Simulation summary

Q: What does r²SCAN + T-matrix and Boltzmann transport give for a phosphorus interstitial defect (Pᵢ) in wurtzite aluminum nitride (charge +5, no free-carrier scattering, averaged over directions) (remark: this method missed its lab check on dopants that give free carriers; the defect's scattering is probably a little low; its structure depends on the supercell's size)?
A: The critical defect concentration for a 10% drop in κL at room temperature is 3.3e+18 cm^-3 and the critical defect concentration for a 50% drop in κL at room temperature is 4.8e+19 cm^-3.

Task: estimate the r²SCAN + T-matrix and Boltzmann transport result for Ag on Zn's site in wurtzite ZnO [P63mc] (charge -1, no free-carrier scattering, averaged over directions) (remark: this method missed its lab check on dopants that give free carriers; the defect's scattering is probably a little low; rough, as an atom is too loosely held to be harmonic).
Answer: critical defect concentration for a 10% drop in κL at room temperature 8.2e+18 cm^-3 and critical defect concentration for a 50% drop in κL at room temperature 1.4e+20 cm^-3

Task: estimate the r²SCAN + T-matrix and Boltzmann transport result for a phosphorus interstitial defect (Pᵢ) in β-gallium oxide (charge +5, no free-carrier scattering, averaged over directions) (remark: this method missed its lab check on dopants that give free carriers; the defect's scattering is probably a little low; rough, as a distortion around the defect is nearly unstable).
Answer: critical defect concentration for a 10% drop in κL at room temperature 4.2e+18 cm^-3 and critical defect concentration for a 50% drop in κL at room temperature 7.6e+19 cm^-3

Q: What does r²SCAN + T-matrix and Boltzmann transport give for an arsenic interstitial defect (Asᵢ) in ZB indium phosphide (neutral, 1 unpaired electron) (remark: this method missed its lab check; leaves out scattering by the defect's spin or reorientation; its structure depends on the supercell's size)?
A: The critical defect concentration for a 10% drop in κL at room temperature is 6.2e+17 cm^-3 and the critical defect concentration for a 50% drop in κL at room temperature is 1.3e+19 cm^-3.

Task: estimate the r²SCAN + T-matrix and Boltzmann transport result for a phosphorus interstitial defect (Pᵢ) in 3C-silicon carbide [F4̄3m] (charge +1, no free-carrier scattering) (remark: this method missed its lab check on dopants that give free carriers; the defect's scattering is probably a little low; may not be converged in the phonon mesh).
Answer: critical defect concentration for a 10% drop in κL at room temperature 2.1e+18 cm^-3 and critical defect concentration for a 50% drop in κL at room temperature 4e+19 cm^-3

Q: What does PBEsol (partly with r²SCAN force constants) + T-matrix and Boltzmann transport give for As on Hf's site in monoclinic HfO2 [P21/c] (charge +1, no free-carrier scattering, averaged over directions) (remark: the same calculation in r2SCAN missed its lab check on dopants that give free carriers; the defect's scattering is probably a little low; the host's anharmonic force constants fit less well than usual)?
A: The critical defect concentration for a 10% drop in κL at room temperature is 6e+19 cm^-3 and the critical defect concentration for a 50% drop in κL at room temperature is 9.9e+20 cm^-3.

Task: estimate the PBEsol (partly with r²SCAN force constants) + T-matrix and Boltzmann transport result for aluminum on the tin site (Al(Sn)) in cassiterite (tin dioxide) (neutral, 1 unpaired electron, averaged over directions) (remark: the same calculation in r2SCAN missed its lab check; leaves out scattering by the defect's spin or reorientation; sensitive to a small gap between the defect's levels).
Answer: critical defect concentration for a 10% drop in κL at room temperature 2.3e+19 cm^-3 and critical defect concentration for a 50% drop in κL at room temperature 3e+20 cm^-3

Q: What does PBEsol (partly with r²SCAN force constants) + T-matrix and Boltzmann transport give for iridium on the gallium site (Ir(Ga)) in zincblende gallium arsenide [F4̄3m] (charge +1, 1 unpaired electron, no free-carrier scattering) (remark: the same calculation in r2SCAN missed its lab check on dopants that give free carriers; the defect's scattering is probably a little low; leaves out scattering by the defect's spin or reorientation; rough, as its electronic state depends on the k-points)?
A: The critical defect concentration for a 10% drop in κL at room temperature is 2.5e+18 cm^-3 and the critical defect concentration for a 50% drop in κL at room temperature is 5.7e+19 cm^-3.

Q: What does HSE06 (partly with r²SCAN force constants) + T-matrix and Boltzmann transport give for Ir on Ge's site in diamond-cubic Ge [Fd-3m] (charge -1, no free-carrier scattering) (remark: the same calculation in r2SCAN missed its lab check on dopants that give free carriers; rough, as its electronic state depends on the k-points; rough, as an atom is too loosely held to be harmonic; the force constants are rough)?
A: The critical defect concentration for a 10% drop in κL at room temperature is 4.5e+17 cm^-3 and the critical defect concentration for a 50% drop in κL at room temperature is 2.2e+19 cm^-3.

Task: estimate the r²SCAN + T-matrix and Boltzmann transport result for lead on the gallium site (Pb(Ga)) in α-gallium nitride (charge -1, no free-carrier scattering, averaged over directions) (remark: this method missed its lab check on dopants that give free carriers; the defect's scattering is probably a little low).
Answer: critical defect concentration for a 10% drop in κL at room temperature 1.5e+18 cm^-3 and critical defect concentration for a 50% drop in κL at room temperature 3.4e+19 cm^-3

Task: estimate the r²SCAN + T-matrix and Boltzmann transport result for germanium on the zinc site (Ge(Zn)) in zinc telluride [F4̄3m] (neutral) (remark: this method missed its lab check).
Answer: critical defect concentration for a 10% drop in κL at room temperature 1e+18 cm^-3 and critical defect concentration for a 50% drop in κL at room temperature 4.7e+19 cm^-3